rhombohedral Pb6Ge3Si5 in R3m
functional: r²SCAN
D_calc: 6.553 g/cm^3
mean NN distance: 2.584 angstrom
unit cell dimension a: 4.290 angstrom
unit-cell parameter c: 76.38 angstrom
mean distance between the lead site and the 4 closest atoms: 2.792 angstrom

CaPbTi2O6 in P4mm
functional: r²SCAN
D_calc: 5.916 g/cm^3

orthorhombic Ga5N2P2As in C2221
functional: r²SCAN
D_calc: 5.123 g/cm^3
mean NN distance: 2.186 angstrom
unit cell dimension a: 5.165 angstrom
unit-cell edge length b: 24.95 angstrom
unit-cell parameter c: 5.166 angstrom

hexagonal Mn2SbN in P-6m2
functional: r²SCAN
remark: not the ground state
D_calc: 6.813 g/cm^3
mean NN distance: 2.372 angstrom
unit cell dimension a: 3.114 angstrom
unit-cell parameter c: 7.130 angstrom
mean distance between the antimony site and the 12 closest atoms: 3.027 angstrom